DFT results

We ran r2SCAN+U+rVV10 on Ti3ICl7 (space group Cm) and found that its shortest Ti–Cl distance is 2.41 Å and its shortest Ti–I distance is 2.81 Å. We ran r2SCAN+rVV10 with HSE06 band edges on Ga vacancy in GaAl4Sb5 (space group Imm2) (in the growth that favours it most) (remark: further charges may be stable) and found that its charge-state +1 formation energy (E$_{F}$ at the VB maximum) is 2.49 eV, its charge-state 0 formation energy (E$_{F}$ at the VB maximum) is 2.77 eV, its charge-state -1 formation energy (E$_{F}$ at the VB maximum) is 2.89 eV, its charge-state -2 formation energy (E$_{F}$ at the VB maximum) is 3.64 eV and its charge-state -3 formation energy (E$_{F}$ at the VB maximum) is 4.49 eV. We ran r2SCAN on tetragonal LaZn$_{2}$AlGe(0 0 1) (space group P4/nmm, no. 129) (terminated by Zn over 2 Al) and found that its work function is 4.03 eV. When a H interstitial defect in monoclinic DyMoO$_{4}$Cl (space group C2/m, no. 12) is calculated with r2SCAN with HSE06 band edges, the number of unpaired electrons in the +1 charge state is 0.00, the number of unpaired electrons in the 0 charge state is 1 and the number of unpaired electrons in the -1 charge state is 0.00. When a (001) slab of uranium iron silicide UFe₂Si₂ (space group I4/mmm) (terminated by U over Si and, on the other side, terminated by Si over 2 Fe) is calculated with r2SCAN, the mean E$_{surf}$ is 1.98 J/m² and the average isotropic surface stress (positive = tensile) is -1.3 N/m. When an Y atom occupying a Mg lattice site in rutile magnesium fluoride (in the growth that favours it most) is calculated with r2SCAN with HSE06 band edges (remark: further charges may be stable), the defect formation energy with E$_{F}$ halfway between the VBM and CBM is -1.15 eV. When the (110) surface of Hg3TeS2 (space group Cc) (ending in Hg over Te and Hg and, on the other side, ending in Te over Hg and S) is calculated with r2SCAN+rVV10, the mean E$_{surf}$ is 0.40 J/m² and the average isotropic surface stress (positive = tensile) is 0.2 N/m. When hexagonal Ba$_{5}$Bi$_{3}$(10$\bar{1}$1) (space group P6$_{3}$/mcm, no. 193) (terminated by half a plane of Ba over Bi, Ba, BaBi, Ba, Bi, 2 Ba and Bi) is calculated with r2SCAN+rVV10, the direction-averaged surface stress (tensile positive) is 0.2 N/m.